Computed values

1. tetragonal Ag2YLa [P4/mmm]: HSE06 computed electronic band gap 0.00 eV
2. trigonal SnMoScN [P-3m1]: r2SCAN+SOC atomic volume 15.8 Å^3/atom
3. tetragonal TiLaBN [P4/nmm]: LDA (remark: doubtful) enthalpy of formation -0.95 eV atom⁻¹
4. cubic WVNbTi [F-43m]: r2SCAN+D3(BJ) electronic density of states near the Fermi level (within about 0.2 eV) 1.577 states/eV per atom, avg. Fermi velocity vF 3.934 10⁵ m/s
5. L10 PtFe, uniaxial [100] strain of +3%, laterally clamped: HSE12s computed electronic band gap 0.00 eV
6. rhombohedral ordered Ge0.5Sn2.5C [R3m]: HSE06 enthalpy of formation 0.60 eV atom⁻¹
7. CdInGaSe2Te2 [C2]: r2SCAN conduction-band effective mass 0.16 mₑ
8. FeNiPt8 [P2/m]: PBEsol energy of mixing ΔE_mix (reference states: FePt4 and NiPt4, both in space group R-3m) -15.28 meV/atom, polycrystalline Poisson's ratio ν (Hill average) 0.356, polycrystalline P-wave velocity 4.447 km s⁻¹, S-wave velocity of the polycrystalline material 2.104 km s⁻¹, Debye temperature derived from elastic moduli 290.0 K
9. monoclinic In3AlGeO8 [Cm]: PBEsol atomic volume 12.2 Å^3/atom
10. tetragonal ordered Cd0.2Hg0.4Zn0.4S [I-4m2]: PBEsol lowest optical phonon frequency at Γ (imaginary shown as negative) 24.89 1/cm
11. monoclinic ZnVBr4 [C2/m]: rVV10 (remark: not the ground state) compression modulus 26 GPa
12. triclinic In3ZnAsSe4 [P1]: HSE06 computed smallest direct gap 1.674 eV
13. cubic ordered Mg0.75Cd0.25 [Pm-3m]: r2SCAN+rVV10+SOC enthalpy of formation -0.05 eV atom⁻¹; vs measured: Mg3Cd (DO19, P63/mmc): formation enthalpy -22.6 kJ/mol, or -0.0585 eV/atom
14. Ta5NbS6 [P-31m]: PET-OMat-S (machine-learned potential) Voigt–Reuss–Hill shear modulus 105.3 GPa, E_Hill 267.0 GPa, maximum phonon frequency at Γ (simulation cell) 394.2 1/cm, energy of mixing ΔE_mix (reference states: NbS and TaS, both in space group P63/mmc) -0.504 meV/atom, polycrystalline Poisson's ratio ν (Hill average) 0.268, polycrystalline P-wave velocity 5.576 km s⁻¹
15. 15R-SiC, at 20 gigapascals: r2SCAN (remark: without LO-TO splitting) maximum zone-center phonon frequency (no LO-TO splitting) 1025 1/cm; vs measured: SiC (15R, R3m) at ambient pressure: highest zone-centre phonon 965 cm⁻¹ (Raman)
16. monoclinic TiSn2Se4S2 [C2/m]: rVV10 lowest optical phonon frequency at Γ (imaginary shown as negative) -108.7 1/cm